Simulation summary

PBEsol run on titanium vanadium oxide TiVO₄ (I-4m2), (100) surface, 5.6 Å thick film finished: work function = 4.70 eV
optB88-vdW run on Nb2Mo2Ge3Si5 (Amm2), neutral Si vacancy (next to 1 Ge, 3 Mo, 2 Nb and 4 Si), 36-atom cell, from the pure elements (remark: doubtful: it includes the strain energy of another functional's geometry) finished: defect formation energy = 2.50 eV
rev-vdW-DF2 run on ordered SnS₀.₁₂₅Se₀.₆₂₅Te₀.₂₅ (Pm) finished: hole mass (harmonic mean over directions) = 0.335 m_e
MACE-MPA-0 (machine-learned potential) run on cobalt nickel silicide CoNiSi₄ (P4/mmm), neutral vacancy on the Co sublattice, 24-atom simulation cell, with respect to the elemental phases finished: defect formation energy = 3.09 eV
PBEsol run on In4Ga2Se5S, neutral Ga-on-In antisite (site 2 of 4) in a sheet, 36-atom cell, from the pure elements finished: defect formation energy = -0.15 eV
PBE run on Be (P6₃/mmc), neutral C in an interstitial position, 36 atoms per supercell finished: density of states within about 0.4 eV of the Fermi level = 0.139 states/eV per atom
HSE06@PBE run on Al₃As₂Sb (P3m1) finished: calculated band gap = 1.26 eV
HSE06@PBE run on antimonselite (Sb₂Se₃), Si incorporated on the Sb sublattice (5-fold site), 6.25% Si substitution finished: calculated gap between filled and empty levels = 0.519 eV, net spin moment of the cell = 1 μB, largest spin moment on one atom = 0.180 μB